Computed values

## InGaZnO4 quenched into the amorphous state at 3 K ps⁻¹, Zn atom (bonded to 4 O; 2.40 Å from the defect) at an O vacancy holding two H (charge +2; as one H on metal and a hydroxyl; the missing O was bonded to 3 Ga; nearest metals Ga at 1.6 Å, Ga at 2.1 Å, Ga at 2.7 Å, Ga at 2.9 Å and In at 3.4 Å)
r2SCAN results
remark: not checked against measurements; a learned potential made the glass; includes a lasting rearrangement of the glass; without the cell's charged background, about 0.2 eV higher per unit of positive charge; with the core hole its sign may differ
initial-state ΔBE(Zn 1s) vs. the Zn mean in the defect-free film: -0.22 eV
initial-state Zn 1s core-level binding energy shift relative to the same atom in the defect-free structure: 0.36 eV